B₂NP in P6̄m2, no. 187, external pressure of 2 GPa
functional: PBE+D3(BJ)
hole effective mass mh* harmonically averaged over directions: 0.095 m_0

Ga₃Al₃N₄As₂ in P3m1, no. 156, biaxial ε∥ = +0.8%, (0001) plane
functional: PBEsol
a-axis length: 3.414 Å
c: 17.06 Å
crystallographic density Dx: 4.783 g/cc
average nearest-neighbour interatomic distance: 2.000 Å
min. As–1NN distance: 2.320 Å
maximum distance from As to its first-shell neighbors: 2.479 Å

HfC (hafnium carbide) in P6₃mc, no. 186
functional: PET-OMAD-S (machine-learned potential)
atomic volume: 14 Å3/atom

GeCrTe3, sheet, +2.4% biaxial strain in its plane
functional: TPSS
ionization potential (IP): 5.3 eV